DFT results

Cd₂Mg₂STe₅Zn₂ (space group C2) was studied in r2SCAN, where its crystal density equals 4.874 g cm⁻³, its mean nearest-neighbour distance equals 2.621 Å, its unit-cell edge length a equals 6.243 Å, its unit cell dimension b equals 18.80 Å, its lattice constant c equals 6.238 Å and its interaxial angle β in the conventional cell equals 90.36 degrees.

Within r2SCAN, CoNbTa (space group Imma) is found to have a crystal density of 11.81 g cm⁻³, a mean nearest-neighbour distance of 2.639 Å, a unit-cell edge length a of 5.115 Å, a unit cell dimension b of 5.313 Å, a lattice constant c of 6.889 Å and an average distance from the Co site to its 6 nearest neighbors of 2.534 Å.

Br₆HfIn₂ (space group C2/m) was studied in r2SCAN, where its crystal density equals 4.945 g cm⁻³, its mean nearest-neighbour distance equals 2.776 Å, its unit-cell edge length a equals 12.84 Å, its unit cell dimension b equals 7.454 Å, its lattice constant c equals 7.716 Å and its interaxial angle β in the conventional cell equals 126.2 degrees.

Within r2SCAN, HgSn₂Te₆Zn₃ (space group P3m1) is found to have a crystal density of 5.641 g cm⁻³, a mean nearest-neighbour distance of 2.766 Å, a unit-cell edge length a of 4.408 Å, a lattice constant c of 24.48 Å and an average distance from the Sn site to its 4 nearest neighbors of 3.108 Å.